| formula | symmetry | system | method | remark | result | expt. |
|---|---|---|---|---|---|---|
| cubic indium phosphide | F4̄3m, no. 216 | F_{P} | HSE06 | a lower state may be missing | (2+/0) charge transition level above the VBM 0.71 eV; (2+/0) charge transition level below the CBM 0.70 eV | - |
| 3C-silicon carbide | - | Moᵢ | DD-RSH-CAM | a lower state may be missing; less sure for a partly filled d or f shell; a charge may not be stable; this method missed its lab check | (4+/3+) charge transition level above the VBM 0.10 eV; (4+/3+) charge transition level below the CBM 2.35 eV | - |
| wurtzite gallium nitride | - | H_{N} | HSE06 | the host's gap may be too narrow | (2+/0) charge transition level above the VBM 2.28 eV; (2+/0) charge transition level below the CBM 0.93 eV | - |
| V_Mo–H_ad complex, free-standing 2H-MoTe₂ monolayer | - | - | dielectric-dependent range-separated hybrid r2SCAN | the defect holds the carrier little better than the perfect sheet does; the same atoms are lower as another defect; such values missed their lab check | (1-/2-) charge transition level above the VBM 1.83 eV; (1-/2-) charge transition level below the CBM 0.07 eV; ε(-1/-2) vs. vacuum -3.57 eV | - |
| A-type lanthanum oxide | - | Ptᵢ | G₀W₀@r2SCAN + r2SCAN relaxation energies | a lower state may be missing; spin-orbit coupling matters here, and is left out; less sure for a partly filled d or f shell; r2SCAN misplaces the host's 4f levels; an unsure finite-size correction; the host's gap may be too narrow; not converged with the cell's size; not checked against measurements | (4+/2+) charge transition level above the VBM 1.49 eV | - |
| wurtzite zinc oxide | - | Nᵢ, net magnetization 1 μB (q = +2), 2 μB (q = +1), metastable geometry for q = +2 | HSE06 | one charge is never the lowest (negative U) | (2+/1+) charge transition level above the VBM 0.05 eV; (2+/1+) charge transition level below the CBM 2.50 eV | - |
| monoclinic hafnium oxide | - | Te_{O}, ground-state configuration in each charge state | DD-r2SCAN | not checked against measurements | (0/1-) charge transition level above the VBM 5.92 eV; pressure coefficient of the (0/-1) transition level relative to the valence band maximum 23 meV/GPa; linear pressure coefficient of E_CBM − ε(0/-1) -15 meV/GPa | - |
| cubic calcium fluoride | - | In_{Ca} | HSE06 | a charge may not be stable; the host's gap may be too narrow; this method missed its lab check | (1-/3-) charge transition level above the VBM 9.23 eV; (1-/3-) charge transition level below the CBM 0.21 eV | - |
| beta-Si3N4 | P63/m | interstitial O | r2SCAN with HSE06 band edges | a lower state may be missing; a charge may not be stable; the carriers may be the host's own; the host's gap may be too narrow | (1+/0) charge transition level above the VBM 0.11 eV; (1+/0) charge transition level below the CBM 5.66 eV | - |
| zinc-blende SiGe | F-43m | vacancy of Si next to interstitial F, an ordered alloy, net spin 2 μB at charge -1 and 1 μB at charge -2 | HISS | the same atoms are lower as another defect; the spin is unsure; this method missed its lab check | (1-/2-) charge transition level above the VBM 1.30 eV; (1-/2-) charge transition level below the CBM 0.05 eV | - |
| In₃AlAs₄ | P4̄3m, no. 215 | Sb_{In}, chemically ordered alloy | G₀W₀@r2SCAN + r2SCAN+rVV10 relaxation energies | spin-orbit coupling matters here, and is left out; not converged with the cell's size; not checked against measurements | (2+/1+) charge transition level above the VBM 0.74 eV; (1+/0) charge transition level above the VBM 1.05 eV | - |
| O interstitial in low-density amorphous InGaZnO₄ (4.75 g/cm³) | - | at a site where it rests at charge 0 as a peroxide ion, with O bonded to Ga at 1.94 Å, Zn at 2.21 Å, and O bonded to Ga at 2.05 Å, In at 2.21 Å | r2SCAN | a learned potential made the glass; not checked against measurements, and a related check on crystals missed; one site in one model; includes a lasting rearrangement of the glass | (0/2-) charge transition level above the VBM 0.49 eV | - |
| wurtzite cadmium selenide | - | Bᵢ | r2SCAN+rVV10 with HSE06 band edges | a lower state may be missing; spin-orbit coupling matters here, and is left out | (3+/1+) charge transition level above the VBM 0.93 eV; (3+/1+) charge transition level below the CBM 0.66 eV; (1+/0) charge transition level above the VBM 1.51 eV; (1+/0) charge transition level below the CBM 0.07 eV | - |
| rutile MgF2 | P42/mnm | S on F's site | HSE06 | the host's gap may be too narrow; not checked against measurements | (1+/0) charge transition level above the VBM 3.10 eV; (1+/0) charge transition level below the CBM 6.37 eV; (0/1-) charge transition level above the VBM 5.64 eV; (0/1-) charge transition level below the CBM 3.83 eV | - |
| an adatom of Se on free-standing monolayer 1T-PtSe2 | - | - | r2SCAN+rVV10 | depends on the cell's size; the carrier is lower when delocalised; such values missed their lab check | (1+/0) charge transition level above the VBM -0.46 eV; (1+/0) charge transition level below the CBM 2.04 eV; ε(+1/0) vs. vacuum -6.42 eV | - |
| hafnium silicate | I4₁/amd, no. 141 | V_{Si}, net magnetization 1 μB (q = -1), 2 μB (q = -2), metastable geometry for q = -2 | DD-r2SCAN | one charge is never the lowest (negative U) | (1-/2-) charge transition level above the VBM 6.83 eV; (1-/2-) charge transition level below the CBM 1.76 eV | - |
| alpha-Al2O3 | R-3c | Na on Al's site, in its lowest form at each charge | HSE06 | not checked against measurements | (0/1-) charge transition level above the VBM 1.18 eV; pressure coefficient of the (0/-1) transition level relative to the valence band maximum -1 meV/GPa; linear pressure coefficient of E_CBM − ε(0/-1) 53 meV/GPa | - |
| YAl3N4 | Cm | As on Al's site, an ordered alloy, on the 2a site with 4 N neighbours at a mean 1.96 Å | r2SCAN with HSE06 band edges | a charge may not be stable; the host's gap may be too narrow | (2-/3-) charge transition level above the VBM 3.53 eV; (2-/3-) charge transition level below the CBM 0.18 eV | - |
| Mo dissolved interstitially in low-k organosilicate glass (SiCOH) with two CH3 groups for every three Si | - | averaged over the lowest-energy site in each cell | PBEsol on r2SCAN geometries | not checked against measurements; the glass is a bond-switching model | (2+/1+) charge transition level above the VBM 1.49 eV; (1+/0) charge transition level above the VBM 3.33 eV | - |
| tetragonal lead titanate | P4mm, no. 99 | Pᵢ | HSE06 | a lower state may be missing; the host's gap is unsure; this method missed its lab check | (3+/1-) charge transition level above the VBM 2.47 eV; (3+/1-) charge transition level below the CBM 0.67 eV | - |
| HZO | Pc, no. 7 | Mn_{Hf}, total magnetization (μB): 3 for q = 0, 4 for q = -1 | r2SCAN | this method missed its lab check | (0/1-) charge transition level above the VBM 1.62 eV; (0/1-) charge transition level below the CBM 2.85 eV | - |
| C | Fd-3m | interstitial Cl | G₀W₀@r2SCAN + r2SCAN relaxation energies | a lower state may be missing; the host's gap may be too narrow; not converged with the cell's size; not checked against measurements | (1+/0) charge transition level above the VBM 2.29 eV; (0/1-) charge transition level above the VBM 3.36 eV | - |
| magnesium oxide | Fm3̄m, no. 225 | Li_{Mg}, ground-state configuration in each charge state | DD-r2SCAN | not checked against measurements | (0/1-) charge transition level above the VBM 1.40 eV; pressure coefficient of the (0/-1) transition level relative to the valence band maximum -3 meV/GPa; linear pressure coefficient of E_CBM − ε(0/-1) 68 meV/GPa | MgO (Fm-3m): defect level above the valence band 0.69 eV (single crystal, for Li, acceptor, Li on Mg site, thermal activation energy, thermally stimulated depolarisation) |
| interstitial Rh impurity in hydrogenated silicon nitride dielectric (amorphous SiN:H, [H] = 20 at.%) | - | averaged over the lowest-energy site in each cell | r2SCAN | not checked against measurements; the glass is a bond-switching model; the guest binds to a flaw of the glass in some cells | (2+/1+) charge transition level above the VBM 0.13 eV | - |